{"formula": "a shorted capacitor of polar (Pca21) Hf0.5Zr0.5O2 (001) between Ti-ended TiN(111) electrodes", "case": "8 cation planes thick, ordered alloy, rock-salt TiN strained to fit the film, abrupt single-domain model, polarization counted from cubic fluorite, polarized from bottom to top, with one O vacancy between cation planes 6 and 7 from the bottom, on a site that is fourfold in the bulk, one per 79 Å², neutral cell", "xc": "r²SCAN+rVV10", "remark": "not checked against measurements; the film became distorted at an interface", "post-relaxation distance from the vacant lattice site to the closest Zr [Å]": 1.99, "post-relaxation distance from the vacant lattice site to the closest O [Å]": 2.44, "post-relaxation distance from the vacant lattice site to the closest Hf [Å]": 2.06}
{"formula": "MFM capacitor at V = 0 (film: Pca21 Hf0.5Zr0.5O2 (001), both electrodes: Mo (110))", "case": "8 cation planes thick, ordered alloy, bcc Mo strained to fit the film, abrupt single-domain model, polarization counted from cubic fluorite, polarized from bottom to top, with one O vacancy between cation planes 3 and 4 from the bottom, on a site that is fourfold in the bulk, one per 79 Å², neutral cell", "xc": "r²SCAN+rVV10", "remark": "not checked against measurements", "post-relaxation distance from the vacant lattice site to the closest Zr [Å]": 2.10, "post-relaxation distance from the vacant lattice site to the closest O [Å]": 2.44, "post-relaxation distance from the vacant lattice site to the closest Hf [Å]": 2.22}
{"formula": "MFM capacitor at V = 0 (film: Pca21 Hf0.5Zr0.5O2 (001), both electrodes: Ir (110))", "case": "8 cation planes thick, ordered alloy, fcc Ir strained to fit the film, abrupt single-domain model, polarization counted from cubic fluorite, polarized from bottom to top, with one O moved from the film's outermost layer into the electrode at the bottom interface, one per 79 Å², neutral cell", "xc": "r²SCAN+rVV10", "remark": "not checked against measurements", "post-relaxation distance from the vacant lattice site to the closest Zr [Å]": 2.27, "post-relaxation distance from the vacant lattice site to the closest O [Å]": 2.54, "post-relaxation distance from the vacant lattice site to the closest Ir [Å]": 1.70, "post-relaxation distance from the vacant lattice site to the closest Hf [Å]": 2.34, "distance from the moved O to the nearest Ir (after relaxation) [Å]": 1.99}
{"formula": "MFM capacitor at V = 0 (film: Pca21 Hf0.5Zr0.5O2 (001), both electrodes: Rh (110))", "case": "8 cation planes thick, ordered alloy, fcc Rh strained to fit the film, abrupt single-domain model, polarization counted from cubic fluorite, polarized from bottom to top, with one O vacancy in the outermost layer at the bottom interface, one per 79 Å², neutral cell", "xc": "r²SCAN+rVV10", "remark": "not checked against measurements", "post-relaxation distance from the vacant lattice site to the closest Zr [Å]": 2.12, "post-relaxation distance from the vacant lattice site to the closest Rh [Å]": 1.75, "post-relaxation distance from the vacant lattice site to the closest O [Å]": 2.13, "post-relaxation distance from the vacant lattice site to the closest Hf [Å]": 2.11}
{"formula": "shorted metal-ferroelectric-metal structure of Pca2_1 Hf0.5Zr0.5O2(001) with O-terminated IrO2(100) as top and bottom electrodes", "case": "8 cation planes thick, ordered alloy, rutile IrO2 strained to fit the film, abrupt single-domain model, polarization counted from cubic fluorite, polarized from bottom to top, with one O moved from the film's outermost layer into the electrode at the top interface, one per 79 Å², neutral cell", "xc": "r²SCAN+rVV10", "remark": "not checked against measurements; an electrode reconstructed; the film became distorted at an interface", "post-relaxation distance from the vacant lattice site to the closest Zr [Å]": 1.99, "post-relaxation distance from the vacant lattice site to the closest O [Å]": 2.12, "post-relaxation distance from the vacant lattice site to the closest Ir [Å]": 2.16, "distance from the moved O to the nearest O (after relaxation) [Å]": 1.44, "distance from the moved O to the nearest Ir (after relaxation) [Å]": 1.88}
{"formula": "MFM capacitor at V = 0 (film: Pca21 Hf0.5Zr0.5O2 (111), both electrodes: Ru (0001))", "case": "6 cation planes thick, ordered alloy, hcp Ru strained to fit the film, abrupt single-domain model, polarization counted from cubic fluorite, polarized from bottom to top, with one O vacancy in the outermost layer at the top interface, one per 45 Å², neutral cell", "xc": "r²SCAN+rVV10", "remark": "not checked against measurements", "post-relaxation distance from the vacant lattice site to the closest Zr [Å]": 2.13, "post-relaxation distance from the vacant lattice site to the closest Ru [Å]": 1.95, "post-relaxation distance from the vacant lattice site to the closest O [Å]": 2.17, "post-relaxation distance from the vacant lattice site to the closest Hf [Å]": 1.99}
{"formula": "a shorted capacitor of polar (Pca21) Hf0.5Zr0.5O2 (001) between RhAl(110) electrodes", "case": "8 cation planes thick, ordered alloy, CsCl-type RhAl strained to fit the film, abrupt single-domain model, polarization counted from cubic fluorite, polarized from bottom to top, with one O vacancy in the outermost layer at the bottom interface, one per 79 Å², neutral cell", "xc": "r²SCAN+rVV10", "remark": "not checked against measurements", "post-relaxation distance from the vacant lattice site to the closest Zr [Å]": 2.04, "post-relaxation distance from the vacant lattice site to the closest Rh [Å]": 1.69, "post-relaxation distance from the vacant lattice site to the closest O [Å]": 2.41, "post-relaxation distance from the vacant lattice site to the closest Al [Å]": 1.71}
{"formula": "MFM capacitor at V = 0 (film: Pca21 Hf0.5Zr0.5O2 (001), both electrodes: Pt (110))", "case": "8 cation planes thick, ordered alloy, fcc Pt strained to fit the film, abrupt single-domain model, polarization counted from cubic fluorite, polarized from bottom to top, with one O vacancy in the outermost layer at the bottom interface, one per 79 Å², neutral cell", "xc": "r²SCAN+rVV10", "remark": "not checked against measurements; the electrode is strained by up to 5.7%; an electrode reconstructed", "post-relaxation distance from the vacant lattice site to the closest Zr [Å]": 2.25, "post-relaxation distance from the vacant lattice site to the closest Pt [Å]": 1.92, "post-relaxation distance from the vacant lattice site to the closest O [Å]": 2.40, "post-relaxation distance from the vacant lattice site to the closest Hf [Å]": 2.27}